DFT results

formula; space group; functional; result
ordered Ta0.5Nb0.5C; Pmm2, #25; PBEsol; "aggregate shear-wave velocity VS 3.408 km/s; Debye temperature (elastic) 505.3 K"
ordered Sr0.5Ca0.5TiO3; P4/mmm, #123; PBE; volume 12 Å³ per atom